First-principles data

With transition-state theory on ωB97M-V//r2SCAN+rVV10, we obtain for the reaction Mo(cht)(CO)3 → Mo(cht)(CO)2* + CO (Mo(cht)(CO)3 = tricarbonyl(cycloheptatriene)molybdenum) at a full inhibitor layer of trimethoxy(propyl)silane (bound by Si(nPr)(OMe)3 + H* → SiC5H13O2* + CH4O; 2.8 per nm²) on amorphous SiO2 with 4.1 OH per nm² (1.45 nm² cell, gas at 10 Pa) (remark: not checked against measurements; a structure isn't fully relaxed; from a constrained structure, not a true saddle; one patch of a glass that a learned potential made; the final products' energy is unknown; the slab has a lower form; with estimated vibrations) a lg(r_net / s⁻¹) per site, competing pathways excluded, T = 150 °C of -45.9, a lg(r_net / s⁻¹) per site, competing pathways excluded, T = 250 °C of -37.4 and a lg(r_net / s⁻¹) per site, competing pathways excluded, T = 350 °C of -31.6.